Simulation summary

r2SCAN with HSE06 band edges predicts that antisite boron on the beryllium sublattice (B_{Be}) in B2 Be1 Na2 O5 [C2/c, monoclinic] has a 0–0 transition energy for hole capture starting from charge state 0 of 5.18 eV, a relaxation energy for hole capture in charge state 0 of 2.43 eV, a mean energy of the phonons coupled to hole capture by a centre of charge 0 of 98 meV, a Huang–Rhys factor S (lower bound, hole capture, q = 0) of 24.7, a classical hole capture barrier from the configuration coordinate diagram (initial charge 0) of 0.78 eV and an emission peak energy for radiative hole capture in charge state 0 of 2.75 eV.
r2SCAN+rVV10 with HSE06 band edges gives a fluorine dopant on an oxygen site (F_{O}) in bismuth oxide iodate (BiO(IO₃)) [Pca2₁, orthorhombic] (4a (0.24, 0.0, 0.74)) a (+/−) thermodynamic transition level above the valence band edge of 2.66 eV and a (+/−) thermodynamic transition level below the conduction band edge of 0.88 eV.
r2SCAN+rVV10 predicts that ordered MgTe₀.₅Se₀.₅(1 1 -3) surface [Cm, monoclinic] (outermost layer Mg₂TeSe, subsurface Mg₂TeSe) has an average surface formation energy of 0.53 J m-2 and a mean surface stress (fxx + fyy)/2 (tension positive) of 0.1 N/m.
RPA+ on r2SCAN's orbitals gives copper interstitial migration in diamond-cubic elemental silicon (+1 charge state) a 3D migration barrier of 0.12 eV.
DFT-r2SCAN predicts that Ce1 Cu2 Ge2(0 0 1) surface [I4/mmm, tetragonal] (outermost layer a half layer of Ce, subsurface Ge) has a surface energy per unit area of 1.48 J m-2.
DFT-r2SCAN predicts that Pu3 Si2(1 0 0) surface [P2₁/c, monoclinic] (outermost layer Si, subsurface Pu) has an outward displacement of the outermost Si atoms relative to the slab centre of -0.11 Å.
r2SCAN with HSE06 band edges predicts that a gallium vacancy defect (v_{Ga}) in zinc gallium oxide (ZnGa₂O₄) [Imma, orthorhombic] (Wyckoff 4e, fractional coordinates (0, 0.25, 0.63), defect formation energy minimized over allowed chemical potentials) has a ΔEf(q = +3) with the Fermi energy at the VBM of 2.96 eV, a ΔEf(q = +1) with the Fermi energy at the VBM of 4.14 eV, a ΔEf(q = -2) with the Fermi energy at the VBM of 8.06 eV and a ΔEf(q = -3) with the Fermi energy at the VBM of 10.02 eV.
DFT-r2SCAN gives the (001) surface of NiB [I41/amd] (ending in Ni over B) a surface energy per unit area of 1.98 J m-2.
DFT-r2SCAN predicts that the (0001) surface of PuS [R-3m] (ending in half a plane of Pu over S) has a μ_loc (topmost Pu atoms) of 5.01 μB.
r2SCAN with HSE06 band edges predicts that an oxygen vacancy defect (v_{O}) in ordered Hf₀.₇₅Zr₀.₂₅O₂ [I-42m, tetragonal] (8i site, fractional coordinates 0.25, 0.25, 0.35, growth regime where this defect forms most readily) (remark: further charges may be stable) has a defect formation energy E^f for a mid-gap Fermi level of -1.92 eV.
r2SCAN with HSE06 band edges gives an aluminum dopant on a magnesium site (Al_{Mg}) in ordered Mg₀.₇₅Zn₀.₂₅O [Pmmm, orthorhombic] (1a (0, 0, 0)) a (+/0) thermodynamic transition level above the valence band edge of 4.85 eV and a (+/0) thermodynamic transition level below the conduction band edge of 0.03 eV.
r2SCAN with HSE06 band edges predicts that Si on Al's site in CuZn2AlSe4 [I-42m] (remark: further charges may be stable) has a (+/−) thermodynamic transition level above the valence band edge of 2.04 eV and a (+/−) thermodynamic transition level below the conduction band edge of 0.20 eV.
DFT-r2SCAN predicts that a neutral tantalum vacancy defect (v_{Ta}) in Ta1 W3 [P4/mmm, tetragonal] (tantalum-rich environment) has a ΔEf of 5.08 eV.
r2SCAN+rVV10 predicts that α-uranyl dihydroxide(0 1 0) surface (outermost layer OH, subsurface O, from the bulk band edges) has an ionization potential (IP) of 6.94 eV.
DFT-r2SCAN predicts that Ca1 Mg3 N4 Si1(1 0 1) surface [I4₁/a, tetragonal] (outermost layer Mg, subsurface Mg (out of MgN), MgN, N (out of MgN) and CaMg) has a calculated electronic band gap of the surface of 1.38 eV.
DFT-r2SCAN gives the (10-10) surface of Fe3GaGe2 [P6/mmm] (ending in FeGa over Ge) a work function of 4.48 eV.
DFT-HSE06 gives the (010) surface of Y2Si2O7 [P21/m] (ending in half a plane of Y over 2 O, from the bulk band edges) an electron affinity (EA) of -0.85 eV.
DFT-r2SCAN gives K1 O10 V4(0 1 0) surface [Cmcm, orthorhombic] (outermost layer 2 O, subsurface 2 V and 2 O) a work function of 5.91 eV.
r2SCAN+rVV10 gives a disordered solid solution of AgIn₀.₆₅Al₀.₃₅Te₂ [I-42d, tetragonal] a V/N of 32.3 A^3/atom.
r2SCAN with HSE06 band edges gives N on P's site in CaGa2P2 [P63/mmc] (in the growth that favours it most) a ΔEf(q = 0) with the Fermi energy at the VBM of 1.23 eV, a ΔEf(q = -1) with the Fermi energy at the VBM of 1.94 eV and a ΔEf(q = -2) with the Fermi energy at the VBM of 2.77 eV.
DFT-HSE06 gives N on O's site next to N on O's site in HfSiO4 [I41/amd] a (2+/+) thermodynamic transition level above the valence band edge of 2.20 eV, a (2+/+) thermodynamic transition level below the conduction band edge of 5.04 eV, a (+/0) thermodynamic transition level above the valence band edge of 2.53 eV, a (+/0) thermodynamic transition level below the conduction band edge of 4.71 eV, a (0/2−) thermodynamic transition level above the valence band edge of 3.45 eV and a (0/2−) thermodynamic transition level below the conduction band edge of 3.80 eV.
r2SCAN+rVV10 predicts that O6 Rb8 Th1 [R-3, rhombohedral] has a calculated minimum direct band gap of 2.22 eV and a calculated band gap with SOC of 2.07 eV.
DFT-r2SCAN predicts that Cu1 Ga1 S4 Zn2(1 0 1) surface [I-42m, tetragonal] (outermost layer a half layer of Cu, subsurface S) has an outward displacement of the outermost Cu atoms relative to the slab centre of -0.85 Å.
DFT-HSE06 gives iron interstitial migration in zircon-type ZrSiO₄ (+3 charge state, unpaired electrons: 5) a [0 0 1] migration barrier of 0.38 eV.
DFT-r2SCAN gives Cu2 Na2 O11 Si4(0 1 0) surface [P-1, triclinic] (outermost layer Na, subsurface O and Si, from the bulk band edges) an ionization potential (IP) of 5.08 eV.
Experiment gives LiNbO3 (trigonal, R3c) a density of 4.64 g/cm³ (X-ray density). DFT-r2SCAN predicts that ilmenite-type LN [R-3, rhombohedral] has an E above hull of 31 meV per atom, a cohesive energy of the solid of 6.07 eV atom⁻¹ and a ρ of 4.41 g/cm3.
DFT-HSE06 predicts that interstitial hydrogen (Hᵢ) in barium hexafluoroantimonate (BaSb₂F₁₂) [P-1, triclinic] (remark: further charges may be stable) has a (+/−) thermodynamic transition level above the valence band edge of 5.35 eV and a (+/−) thermodynamic transition level below the conduction band edge of 2.04 eV.
DFT-HSE06 gives a silicon dopant on a gallium site (Si_{Ga}) in Ga5 La3 O14 Sn1 [P321, trigonal] (2d (1/3, 2/3, z) with z = 0.47) (remark: By its imaginary polar vibration the perfect crystal would distort at 0 K, and these numbers are for the undistorted form) a (+/0) thermodynamic transition level above the valence band edge of 5.18 eV and a (+/0) thermodynamic transition level below the conduction band edge of 0.00 eV.
r2SCAN+U+rVV10 gives C₄H₈K₂N₄NiO₁₀(0 0 1) surface [P2₁/c, monoclinic] (outermost layer H (out of H₂ON), subsurface HO, a half layer of O, a half layer of O, N, K, HON (out of H₂ON) and C) a height of occupied surface states above the valence-band maximum (VBM) of 0.77 eV, a lowest empty surface level below the bottom of the conduction band of 0.18 eV and a direction-averaged surface stress (tensile positive) of 0.1 N/m.
DFT-r2SCAN gives the (110) surface of Ca2Pt2ZnAl [Ibam] (ending in half a plane of Pt over Pt and Ca) a work function of 3.68 eV.
r2SCAN with HSE06 band edges gives a tantalum vacancy defect (v_{Ta}) in M'-lutetium orthotantalate (growth conditions giving the lowest defect formation energy) (remark: further charges may be stable) a defect formation energy E^f for a mid-gap Fermi level of 4.49 eV.
DFT-r2SCAN gives InAsO₄·H₂O(0 0 1) surface [P-1, triclinic] (outermost layer O, subsurface O and InH, from the bulk band edges) an ionization potential (IP) of 7.83 eV.